First-principles data

Pd3 Sb4 Zr3 (I-43d, #220) was studied in r²SCAN, where its low-frequency dielectric constant equals 44.8. Ag3 Ba2 K1 Te6 (Immm, #71) was studied in r2SCAN+rVV10, from the optical spectrum, where its ω_p,intra equals 3.74 eV. O9 Sc2 Ti3 (C2/c, #15) was studied in r²SCAN, where its E_f equals -3.49 eV/atom. Al1 Si1 Y1 (Cmcm, #63) was studied in vdW-DF-cx, where its E_f equals -0.48 eV/atom. Within r²SCAN, Ga1 Ge1 (F-43m, #216) is found to have a net magnetic moment μ of 0.00 μB/atom. Within the Boltzmann equation for a metal (r2SCAN, scaled by Ziman's formula, with PBEsol's spin-orbit correction), TaMo3 (P4/nmm) (spin-orbit: if heavy) is found to have a phonon contribution to the electrical resistivity at 77 K (Ziman formula) of 0.60 micro-ohm cm. Al3 Cs3 Si20 (Pm-3n, #223) was studied in r²SCAN, where its ρ equals 2.98 g/cm³ and its cohesive energy per atom equals 4.16 eV/atom. Within Boltzmann equation in r2SCAN, ordered Cd0.5Zn0.5Sb0.5As0.5 (P212121, #19) (temperature: 300) is found to have a mean κ_lat at T = 300 K obtained by solving the phonon Boltzmann equation with r2SCAN force constants of 1.62 W/mK, a worst-direction phonon thermal conductivity k_ph at 300 K (Boltzmann transport, r2SCAN) of 1.41 W/mK, a r2SCAN Boltzmann-transport lattice thermal conductivity anisotropy (highest/lowest direction) at 300 K of 1.29, an average relative linewidth ⟨Γ/ω⟩ at 300 K from the r2SCAN phonon Boltzmann equation of 4.40 % and a proportion of κ_L due to wave-like phonon tunnelling at 300 K (Boltzmann equation, r2SCAN) of 9.02 %.